Computed values

[DFT (r2SCAN)] KAg2AuS2 (C2/c): average nearest-neighbor distance at the 18-coordinate K site = 3.850 Å